Calculations on a sodium substitutional on aluminum in AlN (charge +2, spin 1, about C3v symmetry, nucleus: Na with 4 N at 2.21 to 2.28 Å, part of the defect, 2.21 Å from the atom with the most spin) with DD-PBE0 on HSE06 geometries (remark: the ground state is unsure; may be spin-contaminated) yield an e²qQ/h for ²³Na of 0.54 MHz and a site spin magnetisation (Voronoi-cell integration) of 0.083 electrons.

Calculations on Ga on Si's site next to interstitial Na in α-quartz SiO2 (P3221) (charge +1, spin 1/2, about C1 symmetry, nucleus: Na with 6 O at 2.18 to 2.58 Å, part of the defect, 3.47 Å from the atom with the most spin) with r²SCAN on HSE06 geometries (remark: HSE06, which gave the structure, may spread the hole too far) yield an e²qQ/h for ²³Na of -5.37 MHz and a site spin magnetisation (Voronoi-cell integration) of 0.000 electrons.